Calculated properties

r²SCAN gives NbPd6Sn [P4/mmm, no. 123] a L* of 84, a CIELAB a* of -4, a CIE 1976 b* coordinate of 3 and a CIELAB chroma C* of 5.